Crystal	Symmetry	System	Functional	Result
monoclinic ZrO2	-	(C_O + Mg_Zr) complex, charge state +4, 3-fold coordinated O site, C1 symmetry	HSE06 at r²SCAN's lattice	mean separation of the defect's carbon atom from 2 neighbouring oxygen atoms 1.259 Å
monoclinic HfO2	-	(C_O + Si_Hf) complex, charge state +2, 3-fold coordinated O site, C1 symmetry	RPBE at r²SCAN's lattice	mean separation of the defect's carbon atom from 2 neighbouring oxygen atoms 1.460 Å; mean separation of the defect's silicon atom from 2 neighbouring oxygen atoms 1.765 Å
alpha-Al2O3	R-3c	C_O, defect charge +3, C1 point symmetry	PBEsol at r²SCAN's lattice	mean separation of the defect's carbon atom from 2 neighbouring oxygen atoms 1.430 Å